{"compound": "Mo(110)/a-Al2O3/Mo(110) stack with 6.2 extra O atoms per nm²", "system": "O atom (bonded to 3 Al at 1.73 to 1.90 Å; bonded to the added Al; 2.8 Å into the amorphous Al2O3 from the electrode's outer plane) at Al on Mo's site (1.0 Å outside the electrode's outer plane) in a stack", "method": "r2SCAN ΔSCF", "remark": "atoms' shifts narrowly missed their lab check; one small model of the interface; the stack has a lower, rebuilt form; the shift's zero is unsure by a few tenths of an eV", "O 1s core-level shift (CLS) referenced to the average binding energy 3 to 5.5 Å from the metal in amorphous Al2O3 with the defect absent [eV]": -0.37}
{"compound": "sphalerite-type ZnS(110) with one H2S for each top-layer Zn, one third of them dissociated into SH and H", "system": "O atom (in OH; bonded to H, and to S of the surface; accepting an H bond from S, donating an H bond to S) of reacted atomic O (turned into OH (with H from the slab, on S)), coverage = 0.82/nm2", "method": "r2SCAN ΔSCF on r2SCAN+rVV10 geometries", "remark": "not checked against measurements; the surface is metastable, as it has a lower form; other products may be lower; less sure, as electrons probably drifted into a level that the hole pulls down", "XPS chemical shift of O 1s vs. O bonded to 2 H in H2O(g) [eV]": -2.25, "core-hole screening part of the O 1s CLS relative to O coordinated to 2 H in an isolated H2O molecule [eV]": -3.82}